| Formula | Case | Functional | Surface formation energy [J/m²] |
|---|---|---|---|
| B2 CdYb(110) slab | CdYb-terminated, with CdYb beneath | r²SCAN | 0.84 |